| crystal | system | theory | remark | result |
|---|---|---|---|---|
| F occupying the oxygen site in a-InGaZnO4 | O site with bonds to Ga (1.84, 1.88 Å) and Zn (2.03 Å) before defect formation, εF at the CBM, μ = ½E(F2) and ½E(O2) | HSE06 | a learned potential made the glass; not checked against measurements; one site in one model | formation energy (charge +1) -0.46 eV |
| cyclo[CH(SiI)CHCHCHCH] adsorbed on Si-terminated Mo3Si(110) | - | rev-vdW-DF2 | this method missed its lab check | formation energy (against HI(g), SiH4(g), CH4(g) and H2(g)) 3.48 eV |
| Ru(C2H5)Cp(CO) adsorbed on Ru(10-15) | - | rev-vdW-DF2 | this method missed its lab check | formation energy (against Ru(s), CH4(g), H2O(g) and H2(g)) 5.36 eV |
| SiHCl2_ads on rhodium (111) | - | rev-vdW-DF2 | this method missed its lab check | formation energy (against HCl(g), SiH4(g) and H2(g)) -3.35 eV |
| Mo(CO)2 adsorbed on CO-precovered Mo(110) with 8.9 CO per nm² | surface cell area 1.12 nm² | RPBE//rev-vdW-DF2 | the same calculation in rev-vdW-DF2 missed its lab check on clean surfaces; an adsorbed state may be short-lived | formation energy (against Mo(s), CH4(g), H2O(g) and H2(g)) 4.86 eV; change in adsorption energy from the clean surface (positive if weaker) 1.84 eV |
| amorphous gallium zinc oxide (Ga:Zn = 1:2 in atomic ratio) with interstitial oxygen | at a site where it rests at charge 0 as a peroxide ion, with O bonded to Zn at 1.97 Å, Ga at 2.21 Å, Zn at 2.24 Å, and O bonded to Zn at 1.93 Å, Zn at 2.00 Å, Fermi level at the conduction band minimum, against ½O2 | HSE06 | a learned potential made the glass; not checked against measurements, and a related check on crystals missed; a single hole may be bound too weakly; one site in one model | formation energy (charge -1) 0.26 eV |
| atomic C adsorbed on Mo/N-terminated β-Mo2N(001) | - | optB88-vdW//rev-vdW-DF2 | the same calculation in rev-vdW-DF2 missed its lab check | formation energy (against CH4(g) and H2(g)) 0.62 eV |
| amorphous indium gallium zinc oxide (In:Ga:Zn = 1:3:2 in atomic ratio) with interstitial oxygen | at a site where it rests at charge 0 as a peroxide ion, with O bonded to Ga at 1.87 Å, Zn at 2.05 Å, and O bonded to Zn at 2.07 Å, In at 2.14 Å, Fermi level at the conduction band minimum, against ½O2 | HSE06 | a learned potential made the glass; not checked against measurements, and a related check on crystals missed; one site in one model | formation energy (charge 0) 1.06 eV; formation energy (charge -2) -1.32 eV |
| CHC(CH)N adsorbed on Si-terminated CoSi2(111) | - | r²SCAN+rVV10//rev-vdW-DF2 | the same calculation in rev-vdW-DF2 missed its lab check | formation energy (against CH4(g), NH3(g) and H2(g)) 4.75 eV |
| CH3C(CH2)NCCHN adsorbed on the Co/Si-terminated CoSi(100) surface | - | optB88-vdW//rev-vdW-DF2 | the same calculation in rev-vdW-DF2 missed its lab check | formation energy (against CH4(g), NH3(g) and H2(g)) 5.62 eV |
| CHCCHCC adsorbed on the Al/Ni-terminated NiAl(110) surface | - | RPBE//rev-vdW-DF2 | the same calculation in rev-vdW-DF2 missed its lab check | formation energy (against CH4(g) and H2(g)) 9.42 eV |
| Cl on O's site in amorphous In-Zn oxide (In:Zn = 1:2) | at an O site originally bonded to Zn at 1.96 Å, Zn at 2.03 Å, In at 2.06 Å, In at 2.46 Å, Fermi level at the conduction band minimum, against ½Cl2 and ½O2 | HISS | a learned potential made the glass; not checked against measurements; one site in one model; the ion has left its site, so it's more like an interstitial near a neutral vacancy | formation energy (charge -1) 1.72 eV |
| nitrogen incorporated in place of oxygen in an amorphous Ga-Zn-O network (Ga-to-Zn ratio of 1 to 1) | where the host O had bonds of 1.89 Å to Ga and 1.94, 1.97 and 2.05 Å to Zn, Fermi level at the bottom of the conduction band, with respect to 1/2 N2 and 1/2 O2 | DD-PBE0 | a learned potential made the glass; not checked against measurements, and a related check on crystals missed; one site in one model | formation energy (charge +1) 6.80 eV; formation energy (charge -1) 2.65 eV |
| TiCp adsorbed on Si-terminated C49-TiSi2(021) (axes a < c < b) | - | r²SCAN+rVV10//rev-vdW-DF2 | the same calculation in rev-vdW-DF2 missed its lab check | formation energy (against Ti(s), CH4(g) and H2(g)) 3.34 eV |
| CH3C adsorbed on the Al/Co-terminated CoAl(110) surface | - | r²SCAN+rVV10//rev-vdW-DF2 | the same calculation in rev-vdW-DF2 missed its lab check; the slab's lower magnetic state isn't used | formation energy (against CH4(g) and H2(g)) 1.27 eV |
| Ir(CH3C(O)CC(CH3)O)(acac)2 adsorbed on Ir(111) precovered with 23.6 B per nm² | 1.61 nm² cell, acac: acetylacetonate | RPBE//rev-vdW-DF2 | the same calculation in rev-vdW-DF2 missed its lab check on clean surfaces; the surface itself rearranges; the layer rearranges into a higher form than its reference, and a lower one may exist; the search may have missed a lower arrangement of the layer | formation energy (against Ir(s), CH4(g), H2O(g) and H2(g)) 19.56 eV; change in adsorption energy from the clean surface (positive if weaker) -2.63 eV |
| CH2CHCHC/θ-CuAl2(001) (Al-terminated) | - | RPBE//rev-vdW-DF2 | the same calculation in rev-vdW-DF2 missed its lab check | formation energy (against CH4(g) and H2(g)) 4.99 eV |
| CCHCHCHC/MoSi2(10-11) (hexagonal phase, Si termination) | - | RPBE//rev-vdW-DF2 | the same calculation in rev-vdW-DF2 missed its lab check | formation energy (against CH4(g) and H2(g)) 7.14 eV |
| Hf(HCl)NCl3 adsorbed on the Hf/N-terminated HfN(100) surface | - | r²SCAN+rVV10//rev-vdW-DF2 | the same calculation in rev-vdW-DF2 missed its lab check; the program warned about an electronic state | formation energy (against Hf(s), HCl(g), NH3(g) and H2(g)) -9.80 eV |
| AlClI3 adsorbed on Al-terminated γ-TiAl(110) | - | RPBE//rev-vdW-DF2 | the same calculation in rev-vdW-DF2 missed its lab check; a bond is so stretched that an adsorbate may be little more than its pieces | formation energy (against Al(s), HCl(g), HI(g) and H2(g)) -4.02 eV |
| V_O near the SiO2/GaN interface on the polar faces of GaN | 5.8 Å deep in a-SiO2 on Ga-face GaN (0001), interface 1, 2 Si neighbours, Fermi level at the GaN valence-band maximum, chemical potential from the O2 molecule | HISS | one site in one model; includes a wider rearrangement of the stack; not converged with the cell's size; not checked against measurements | formation energy (charge +1) 4.63 eV |
| Pt(CH2)(CH3)_ads on platinum (111) | - | r²SCAN+rVV10//rev-vdW-DF2 | the same calculation in rev-vdW-DF2 missed its lab check | formation energy (against Pt(s), CH4(g) and H2(g)) 1.37 eV |
| TaH2Cp adsorbed on N-terminated ε-TaN(10-11) | - | optB88-vdW//rev-vdW-DF2 | the same calculation in rev-vdW-DF2 missed its lab check | formation energy (against Ta(s), CH4(g) and H2(g)) 2.04 eV |
| CHOH adsorbed on the Al/Rh-terminated RhAl(110) surface | - | r²SCAN+rVV10//rev-vdW-DF2 | the same calculation in rev-vdW-DF2 missed its lab check | formation energy (against CH4(g), H2O(g) and H2(g)) 1.74 eV |